DFT results

[r2SCAN+SOC] LaPtCu4 (space group F-43m): N(E) within ~0.4 eV of EF = 0.447 states/eV per atom
[DFT (LDA)] SbS (space group P-3m1), Te incorporated on the Sb sublattice (site 2 of 3), 1 in 18: calculated E_gap (HOMO-LUMO) = 0.000 eV